formula & space group & system & method & remark & result \\
\hline
tetragonal perovskite PbTiO$_{3}$ & - & $\mathrm{Fe_{Pb}}$ & DD-RSH-CAM & this method missed its lab check on levels & spectral width of the emission at T = 300 K (e⁻ capture, initial q = +1) 0.64 eV \\
rutile MgF$_{2}$ & #136 & vanadium on the Mg site & DD-RSH-CAM & this method missed its lab check on levels & FWHM at 300 K of the luminescence from hole capture by a centre of charge 0 0.90 eV \\
hexagonal La$_{2}$O$_{3}$ & #164 & $\mathrm{Co_{La}}$ & DD-RSH-CAM & this method missed its lab check on levels & spectral width of the emission at T = 300 K (e⁻ capture, initial q = 0) 0.82 eV \\
α-quartz GeO$_{2}$ & - & $\mathrm{Nb_{Ge}}$ & DD-RSH-CAM & this method missed its lab check on levels & FWHM at 300 K of the luminescence from hole capture by a centre of charge 0 0.86 eV \\
ordered Mg$_{0.5}$Zn$_{0.5}$O & #26 & $\mathrm{Rh_{Mg}}$, an ordered alloy & DD-RSH-CAM & - & spectral width of the emission at T = 300 K (e⁻ capture, initial q = +1) 0.68 eV \\
zinc-blende Ge$_{0.5}$Si$_{0.5}$ & - & $\mathrm{K_{Ge}}$ & DD-RSH-CAM & not converged with the cell's size & FWHM at 300 K of the luminescence from hole capture by a centre of charge -1 0.20 eV \\
luzonite-type Ga$_{0.75}$Al$_{0.25}$As & - & $\mathrm{Mo_{i}}$, an ordered alloy & DD-RSH-CAM & a lower state may be missing; this method missed its lab check on levels & spectral width of the emission at T = 300 K (e⁻ capture, initial q = +1) 0.22 eV \\
ordered Hf$_{0.5}$Zr$_{0.5}$O$_{2}$ & #2 & $\mathrm{Re_{Zr}}$, an ordered alloy & DD-RSH-CAM & - & FWHM at 300 K of the luminescence from hole capture by a centre of charge 0 0.77 eV \\
CdTe & - & $\mathrm{Pt_{i}}$ & DD-RSH-CAM & a lower state may be missing; this method missed its lab check on levels & spectral width of the emission at T = 300 K (e⁻ capture, initial q = +1) 0.25 eV \\